Calculated properties

wurtzite aluminum nitride [P63mc, No. 186], mercury dopant on an aluminum site (Hg_{Al}), charge 0, spin 1/2, about C3v symmetry, nucleus: Al with 4 N at 1.89 to 1.92 Å, 7.17 Å from the atom with the most spin
functional: PBEsol on HSE06 geometries
remark: the isotropic part lacks core polarization
isotropic ²⁷Al hyperfine coupling a: 5.18 MHz
axial ²⁷Al hyperfine coupling b (A∥ = a + 2b): 1.18 MHz

sapphire (aluminium oxide), yttrium-yttrium pair (Y_{Al}–Y_{Al}), charge -1, spin 1/2, about C1 symmetry, nucleus: Al with 6 O at 1.79 to 2.05 Å, 4.91 Å from the atom with the most spin
functional: r2SCAN on HSE06 geometries
remark: the isotropic part lacks core polarization
isotropic ²⁷Al hyperfine coupling a: 49.1 MHz
axial ²⁷Al hyperfine coupling b (A∥ = a + 2b): 1.91 MHz